Simulation summary

With rev-vdW-DF2//r²SCAN+rVV10, we obtain for the etch step (*N)2(*NH)Hf(NH2) + HF(g) + H2O(g) → (*N)2(*NH)HfF + H2O(g) + NH3(g) (HF replacing NH2, with H2O as the proton's relay; Hf in place of the reacting Si atom; the site also has a dative bond to *NH) on (0001) surface of β-Si₃N₄ terminated by NH₂ (6.0 nm⁻²) and NH (6.0 nm⁻²) (lateral cell size: 1.50 nm²) (remark: r2SCAN+rVV10 missed its lab check on barriers; a barrierless path may exist; a higher saddle may lie on the way; the saddle covers only a later part of the step; the saddle covers only part of the step; the saddle may be that of another motion) a reverse activation energy relative to the adsorbed products of 0.19 eV.